DFT results

Within DFT (PBE), L21 Rh₂CuSn is found to have a Debye characteristic temperature from elastic data of 332.4 K.

CuAu-ordered Ga₂AsP was studied in DFT (PBEsol), where its Debye characteristic temperature from elastic data equals 377.6 K.